A Si atom (in C3H9Si; bonded to 3 C, and to O of the surface) of reacted SiHMe3 (split into C3H9Si (on O) and H (on Si)) on amorphous SiO2 after drying, with 1.4 free OH/nm² and exposed, strained Si centers (coverage 0.69 per nm²) was studied in HSE06 ΔSCF on r2SCAN+rVV10 geometries (remark: not checked against measurements; one small patch, and a learned potential made the glass; the surface is metastable, as it has a lower form; other products may be lower), where its core-level Si 2p3/2 binding-energy shift (relative to Si bonded to H and 3 C in gaseous SiHMe3) equals 0.60 eV.